DFT results

Compound; Symmetry; System; Functional; Result
Sc2InN3; Immm, orthorhombic; under biaxial strain of -1.6% in the (010) plane; r²SCAN; "E_strain 8.070 meV per atom; mean in-plane stress σ∥ (positive = tensile) -6.775 GPa"
CaCuTeF; P4/nmm, tetragonal; under biaxial strain of -1.5% in the (001) plane; r²SCAN; "E_strain 2.732 meV per atom; mean in-plane stress σ∥ (positive = tensile) -1.587 GPa"
zinc selenide; -; +5.4% shear deformation between [110] and [001]; GGA-PBEsol; "E_strain 8.079 meV per atom; shear stress σs 2.139 GPa"
Rb2Zn2OSe2; C2/m, monoclinic; uniaxial strain ε = +1% along [100]; GGA-PBEsol; "E_strain 0.599 meV per atom; axial stress under uniaxial loading (tensile positive) 0.817 GPa"